HgTe6 in C2, no. 5, temperature: 300, carriers: electrons, doping: 19 by strained cells' stresses (r2SCAN+rVV10) => longitudinal modulus, as AMSET was given it 43 GPa
Co2ZnTe4 in Fd-3m, no. 227 by DFT-r2SCAN => density 7.12 g/cm³, energy above competing phases 71 meV/atom, cohesive energy 3.05 eV/atom, states at Fermi level 0.26 per eV per atom
Al2AuCuO4 in P-6m2, no. 187 by r2SCAN+U => net moment 0.0 μB/atom
Pd3Pt5Se8 in Pm by DFT-HSE06 => calculated band gap 0.8 eV
Li2TiSe3 in C2/m by r2SCAN+rVV10 => net moment 0.0 μB/atom
InSb2S4Cl in C2/m by DFT-r2SCAN => electronic permittivity 5.50
WNbTi2C4 in P63/mmc, no. 194 by DFT-r2SCAN => energy of formation -0.7 eV/atom
Al2GaNi2 in P-3m1, no. 164, spin-orbit: if heavy by DFT-r2SCAN => resistivity at 300 K of a square wire 8 nm wide in r2SCAN, with any correction for spin-orbit coupling 16.8 μΩ cm
Cu2Pb8O9 in P1, no. 1 by r2SCAN+U => shear modulus 10 GPa, Young's modulus 25 GPa
ScZrN2 in P63/mmc by DFT-r2SCAN => bulk modulus 234 GPa
Ni5Fe7 in Cmmm, no. 65 by DFT-r2SCAN => largest atomic moment 3.02 μB, magnetisation 2.03 T, size of the spin polarisation at Fermi level 60 %, lead of parallel spins over the best other order 45 meV per magnetic atom
Cu(IO3)2 in P21 by r2SCAN+U => net moment 0.0 μB/atom
MoMgPb2O6 in Pnma, no. 62 by r2SCAN+U => shear modulus 54 GPa, Young's modulus 136 GPa
InSbS in C2/m, no. 12 by r2SCAN+rVV10 => lattice thermal conductivity in its best direction at 300 K by the Boltzmann equation in r2SCAN 9.76 W/(m K)
TcRaO3 in P63/mmc, no. 194 by DFT-r2SCAN => energy of formation -2.3 eV/atom
Tl2GeTe3 in Pnma, no. 62 by HSEsol => net moment 0.0 μB/atom
YMgSi in P63/mmc, (10-13) surface by DFT-r2SCAN (remark: perhaps lowered by a distortion) => surface energy 1.1 J/m2
Al3BC in P63cm, no. 185 by DFT-r2SCAN => energy of formation -0.2 eV/atom
ScSiO2N in P63cm, no. 185 by DFT-r2SCAN => net moment 0.0 μB/atom
BaZn13 in Fm-3c by DFT-r2SCAN => phonon-limited resistivity at 300 K along the best direction in r2SCAN, with any correction for spin-orbit coupling 20.43 μΩ cm
NiFe2Si in F-43m, no. 216, double counting: fixed, bands: r2scan, kelvin: 600 by r2SCAN+DMFT at 600 K with a fixed double counting, paramagnetic, with an assumed rate for phonons => resistivity at 600 K by DMFT 179 μΩ cm, Seebeck coefficient at 600 K by DMFT -25 μV/K
SnPd3O8 in P2/m, no. 10, temperature: 300 by DFT-HSE06 => lattice thermal conductivity along c at 300 K by the Boltzmann equation in HSE06 32.33 W/(m K)
Nb2TiMgO8 in P2, no. 3, spin polarization neglected by DFT-r2SCAN => shear modulus 74.4 GPa, Young's modulus 196 GPa
Co7Ni8Ga in Pmm2, (111) surface by DFT-r2SCAN => surface energy 2.5 J/m2
CsNaSn2Sb2 in P3m1, temperature: 600, bands: hse06, carriers: electrons, doping: 19 by phonons at Γ and the response to a field (r2SCAN+rVV10) => static permittivity, as AMSET was given it 14.2, polar phonon's effective energy 14 meV
Tm10AsS11 in C2/m by DFT-r2SCAN (remark: 4f moments left out) => net moment 0.0 μB/atom
In2CsSbAs in Pmmn, no. 59 by DFT-PBEsol => resistivity at 300 K of a square wire 8 nm wide 34.8 μΩ cm
Gd2Cu2O5 in Pbam by DFT-r2SCAN => largest atomic moment 6.88 μB, magnetisation 0.00 T, lead of parallel spins over the best other order -60 meV per magnetic atom
ZrO3 in P21/m, no. 11 by DFT-r2SCAN => volume 12 Å³/atom
Sn4NaAs3 in R-3m, no. 166 by DFT-r2SCAN => energy of formation -0.2 eV/atom
CH in Pnma, no. 62 by r2SCAN+rVV10 => density 1.27 g/cm³, cohesive energy 5.00 eV/atom, states at Fermi level 0.049 per eV per atom
Ag2Zn2ThSiO12As2 in C2/c, no. 15 by DFT-r2SCAN => density 6.05 g/cm³, energy above competing phases 58 meV/atom, cohesive energy 4.85 eV/atom